| Compound | Symmetry | Case | Theory | Remark | Result |
|---|---|---|---|---|---|
| cubic spinel ZnAl2S4 | - | neutral zinc vacancy defect, cell size N_atoms = 28 | r²SCAN | doubtful: the moment doesn't fit the electron count, so bands are partly filled on this k-mesh | total spin moment m_s of the cell 1.224 μ_B; maximum local spin moment 0.168 μ_B |
| Li3OCl | Pm-3m | fluorine at the oxygen position, 1 in every 8 substituted | HSE06 | doubtful | total spin moment m_s of the cell 0.000 μ_B; maximum local spin moment 0.000 μ_B |
| Al7PAs6 | R3m | neutral antisite aluminum on the arsenic sublattice (site 4 of 6), cell size N_atoms = 56 | r²SCAN+rVV10 | doubtful | total spin moment m_s of the cell 0.500 μ_B; maximum local spin moment 0.067 μ_B |
| Sn3N4 | P31c | neutral tin vacancy defect (site 1 of 2), cell size N_atoms = 28 | GGA-PBEsol | doubtful | total spin moment m_s of the cell 4 μ_B |
| MgCr2O4 | I4_1/amd | zinc at the magnesium position, 1 in every 4 substituted | PW91+U | - | total spin moment m_s of the cell 0.001 μ_B; maximum local spin moment 2.941 μ_B |
| CsLiBr2 | P4/nmm | neutral Li vacancy, 32-atom cell | GGA-PBE | doubtful | total spin moment m_s of the cell 0.181 μ_B; maximum local spin moment 0.062 μ_B |
| TiSiO4 | F-43m | fluorine at the oxygen position, dopant: F, 25% | GGA-PBEsol | - | total spin moment m_s of the cell 1 μ_B |
| CrPb2O5 | C2/m | neutral oxygen vacancy defect (site 3 of 4), cell size N_atoms = 32 | r²SCAN+rVV10 | - | total spin moment m_s of the cell 2 μ_B; maximum local spin moment 0.766 μ_B |
| Mg3ZnO4 | Pm-3m | neutral Zn vacancy, 32-atom cell | GGA-PBEsol | doubtful: the moment doesn't fit the electron count, so bands are partly filled on this k-mesh | total spin moment m_s of the cell 1.71 μ_B; maximum local spin moment 0.118 μ_B |
| WCrS2Se2 | P3m1 | antimony at the sulfur position (next to 3 Cr), 1-in-8 doping, with -2% equibiaxial strain parallel to (0001) | LDA | doubtful | total spin moment m_s of the cell 0.093 μ_B; maximum local spin moment 0.058 μ_B |
| KAuS | Cmcm | nitrogen at the sulfur position, 1 in every 8 substituted | GGA-PBEsol | - | total spin moment m_s of the cell 1 μ_B; maximum local spin moment 0.446 μ_B |
| ordered Sc0.75Al0.25N | Pm-3m | neutral interstitial oxygen atom, cell size N_atoms = 32 | vdW-DF-cx | doubtful: the moment doesn't fit the electron count, so bands are partly filled on this k-mesh | total spin moment m_s of the cell 1.826 μ_B; maximum local spin moment 0.375 μ_B |
| ordered Si0.75Ge0.25O2 | C2 | boron at the silicon position (site 1 of 2), 1 in every 12 substituted | GGA-PBEsol | - | total spin moment m_s of the cell 1 μ_B; maximum local spin moment 0.200 μ_B |
| β-LaSc3B4O12 | - | germanium at the boron position (site 1 of 2), dopant: Ge, 25% | GGA-PBE | - | total spin moment m_s of the cell 1 μ_B; maximum local spin moment 0.528 μ_B |
| cubic SrTiO3 | Pm-3m | neutral Ti-on-Sr antisite, 40-atom cell | r²SCAN | - | total spin moment m_s of the cell 2.001 μ_B; maximum local spin moment 1.686 μ_B |
| ordered InTe0.25Se0.5S0.25 | P3m1 | phosphorus at the sulfur position, 1 in every 4 substituted | PBE+D3(BJ) | doubtful: the moment doesn't fit the electron count, so bands are partly filled on this k-mesh | total spin moment m_s of the cell 0.708 μ_B; maximum local spin moment 0.091 μ_B |